Computed values

crystal & case & method & remark & permittivity between fields of ±1 MV/cm (normal to the film) & polarization induced by 1 MV/cm (normal to the film, in the stiffer sense) [μC/cm²] & energy density stored at 1 MV/cm (normal to the film, in the stiffer sense) [J/cm³] \\
\hline
Zr-substituted perovskite SrTiO₃ (1 Zr on Ti sites per 4 formula units) & epitaxial (110) film, -2% misfit strain, single-domain P1 phase, pseudocubic frame with a ≤ b, at 0 K and constant strain & LDA & the same calculation in r2SCAN+rVV10 missed its lab check; for one orientation of the dopants; seems to include a switch that may be irreversible; the cell is polar, so this may be a frozen ferroelectric's response; omits the quantum motion that keeps real SrTiO3 non-polar & 198 & 6.22 & 2.89 \\